Calculated properties

Calculations on NaAlSi [P-6m2] with optB88-vdW (remark: without LO-TO splitting) yield a highest phonon wavenumber at q = 0 (without LO–TO splitting) of 454 1/cm.
With rVV10, we obtain for α-Bi2SeO5 (+1.6% [001] uniaxial strain, lateral dimensions fixed) (remark: without LO-TO splitting) a highest phonon wavenumber at q = 0 (without LO–TO splitting) of 740 1/cm.
Calculations on TaSb4 [C2/c] with PET-OMat-S (machine-learned potential) (remark: without LO-TO splitting) yield a highest phonon wavenumber at q = 0 (without LO–TO splitting) of 186 1/cm.
Calculations on Ti3VC2Si2 [P3m1] with HSE06 hybrid DFT (remark: without LO-TO splitting) yield a highest phonon wavenumber at q = 0 (without LO–TO splitting) of 672 1/cm.